According to the study of adsorption in BEEF-vdW (on RPBE's structures), the (001) facet of Zr₂Be₂Zn in P4/mbm, #127 (slab: large) has a BEEF-vdW error estimate for E_ads(H) of 0.08 eV.

According to the study of adsorption in BEEF-vdW (on RPBE's structures), the (001) facet of kingstonite (Rh₃S₄) (slab: large) has a BEEF-vdW error estimate for E_ads(H) of 0.19 eV.

At the the study of adsorption in BEEF-vdW (on RPBE's structures) level, the (111) facet of Hf₂AlSi in Amm2, #38 shows a BEEF-vdW error estimate for E_ads(H) of 0.09 eV.

At the the study of adsorption in BEEF-vdW (on RPBE's structures) level, the (310) surface of ScZr2Si2 in P4/mbm shows a BEEF-vdW error estimate for E_ads(H) of 0.14 eV.

At the the study of adsorption in BEEF-vdW (on RPBE's structures) level, the (31-1) facet of Ta₂Cr₂C₃ in C2/m, #12 shows a BEEF-vdW error estimate for E_ads(H) of 0.10 eV.

At the the study of adsorption in BEEF-vdW (on RPBE's structures) level, the (0001) facet of Nb₂SnC MAX phase shows a BEEF-vdW error estimate for E_ads(H) of 0.08 eV, a BEEF-vdW uncertainty in the adsorption energy of OH of 0.29 eV and a σ_BEEF-vdW(ΔE_ads(H) − ΔE_ads(OH)) of 0.24 eV.

According to the study of adsorption in BEEF-vdW (on RPBE's structures), the (100) facet of La₂NiP in P2₁/m, #11 (slab: large) has a BEEF-vdW error estimate for E_ads(H) of 0.08 eV, a BEEF-vdW error estimate for E_ads(S) of 0.19 eV and a spread of the difference between the H* and S* binding energies across the BEEF-vdW ensemble of 0.18 eV.

According to the study of adsorption in BEEF-vdW (on RPBE's structures), the (01-12) facet of Sc₃Ti₅N₈ in R-3m, #166 has a BEEF-vdW error estimate for E_ads(H) of 0.22 eV.

At the the study of adsorption in BEEF-vdW (on RPBE's structures) level, the (001) surface of ScMg2Ni in I4/mmm shows a BEEF-vdW error estimate for E_ads(H) of 0.19 eV, a BEEF-vdW error estimate for E_ads(S) of 0.22 eV and a spread of the difference between the H* and S* binding energies across the BEEF-vdW ensemble of 0.14 eV.

According to the study of adsorption in BEEF-vdW (on RPBE's structures), the (110) facet of NbGaGe in Fdd2, #43 (slab: large) has a BEEF-vdW error estimate for E_ads(H) of 0.07 eV.

According to the study of adsorption in BEEF-vdW (on RPBE's structures), the (001) facet of Ti₄CO₅ in C2/m, #12 has a BEEF-vdW error estimate for E_ads(H) of 0.21 eV.

At the the study of adsorption in BEEF-vdW (on RPBE's structures) level, the (100) facet of Ta₃Ru₅B₂ in P4/mbm, #127 shows a BEEF-vdW error estimate for E_ads(H) of 0.05 eV.

According to the study of adsorption in BEEF-vdW (on RPBE's structures), the (0001) facet of W₂N in P6₃/mmc, #194 has a BEEF-vdW error estimate for E_ads(H) of 0.09 eV.

According to the study of adsorption in BEEF-vdW (on RPBE's structures), the (100) surface of BiPtTe in P213 has a BEEF-vdW error estimate for E_ads(H) of 0.08 eV, a BEEF-vdW error estimate for E_ads(S) of 0.11 eV and a spread of the difference between the H* and S* binding energies across the BEEF-vdW ensemble of 0.12 eV.

At the the study of adsorption in BEEF-vdW (on RPBE's structures) level, the (112) facet of Pd₅InSi in P4/mmm, #123 (slab: large) shows a BEEF-vdW error estimate for E_ads(H) of 0.12 eV, a BEEF-vdW error estimate for E_ads(S) of 0.17 eV and a spread of the difference between the H* and S* binding energies across the BEEF-vdW ensemble of 0.09 eV.

According to the study of adsorption in BEEF-vdW (on RPBE's structures), the (111) facet of Li₂NiSi in F-43m, #216 has a BEEF-vdW error estimate for E_ads(H) of 0.08 eV, a BEEF-vdW uncertainty in the adsorption energy of CO of 0.13 eV and a σ_BEEF-vdW(ΔE_ads(H) − ΔE_ads(CO)) of 0.11 eV.

According to the study of adsorption in BEEF-vdW (on RPBE's structures), the (211) facet of A15 Nb₃Pt has a BEEF-vdW error estimate for E_ads(H) of 0.06 eV.

At the the study of adsorption in BEEF-vdW (on RPBE's structures) level, the (100) facet of bcc Zr shows a BEEF-vdW error estimate for E_ads(H) of 0.09 eV.

According to the study of adsorption in BEEF-vdW (on RPBE's structures), the (001) facet of ZrTiMo in I4mm, #107 (slab: large) has a BEEF-vdW error estimate for E_ads(H) of 0.05 eV.

At the the study of adsorption in BEEF-vdW (on RPBE's structures) level, the (111) facet of fcc Ni (slab: large) shows a BEEF-vdW error estimate for E_ads(H) of 0.08 eV, a BEEF-vdW uncertainty in the adsorption energy of CO of 0.18 eV and a σ_BEEF-vdW(ΔE_ads(H) − ΔE_ads(CO)) of 0.13 eV.

At the the study of adsorption in BEEF-vdW (on RPBE's structures) level, the (110) facet of Sc₃Pd₄In in Im-3m, #229 (slab: large) shows a BEEF-vdW error estimate for E_ads(H) of 0.07 eV, a BEEF-vdW error estimate for E_ads(O) of 0.32 eV and a spread of the difference between the H* and O* binding energies across the BEEF-vdW ensemble of 0.28 eV.

According to the study of adsorption in BEEF-vdW (on RPBE's structures), the (001) facet of Ru₅Ir₃ in Pmm2, #25 has a BEEF-vdW error estimate for E_ads(H) of 0.07 eV, a BEEF-vdW error estimate for E_ads(S) of 0.28 eV and a spread of the difference between the H* and S* binding energies across the BEEF-vdW ensemble of 0.27 eV.

At the the study of adsorption in BEEF-vdW (on RPBE's structures) level, the (010) surface of TiPd5 in Cmmm shows a BEEF-vdW error estimate for E_ads(H) of 0.14 eV, a BEEF-vdW uncertainty in the adsorption energy of CO of 0.24 eV and a σ_BEEF-vdW(ΔE_ads(H) − ΔE_ads(CO)) of 0.13 eV.

At the the study of adsorption in BEEF-vdW (on RPBE's structures) level, the (001) facet of MnFe₄SiB₂ in I4/mcm, #140 shows a BEEF-vdW error estimate for E_ads(H) of 0.06 eV, a BEEF-vdW error estimate for E_ads(Cl) of 0.16 eV and a spread of the difference between the H* and Cl* binding energies across the BEEF-vdW ensemble of 0.16 eV.